Calculated properties

η-Hf3N2, uniaxial strain ∥ [0001]: +2%; PW91; N(E) within ~0.2 eV of E_F 0.332 states/eV per atom
face-centered cubic Au; r2SCAN; N(E) within ~0.2 eV of E_F 0.265 states/eV per atom; mean Fermi speed 14.37 10⁵ m/s; direction-averaged ω_p 9.269 eV; ρ × λ (directional average) 8.337 10⁻¹⁶ Ω m² [observed: plasma energy 9 eV (approximate, Drude plasma energy)]